Simulation summary

[rev-vdW-DF2] monoclinic ordered Ge0.75Si0.25O2 (C2/m), under uniaxial strain of -2.4% in the [001] direction, other dimensions fixed: calculated minimum vertical band gap = 2.395 eV